transition-state theory on rev-vdW-DF2//r2SCAN+rVV10 (no better than guessing on published processes) gives the initial uptake of (ethylcyclopentadienyl)(pyrrolyl)ruthenium with no inhibitor on bare Ru(0001) versus amorphous Al2O3 with 7.2 OH per nm² (precursor at 10 Pa) (remark: this method missed its lab check on sticking probabilities; first steps on ideal surfaces, not a film's selectivity; one patch of a glass that a learned potential made; the limits are for a further step that takes 1 s or no time; the slab has a lower form; this approach missed its lab check on selectivity; uptake on Al2O3 is rough; uptake on Ru(0001) may be too high) a lower limit of log10 of the uptake rate on Ru(0001) over that on Al2O3 (250 °C) of 0.0 and a upper limit of log10 of the uptake rate on Ru(0001) over that on Al2O3 (250 °C) of 5.9.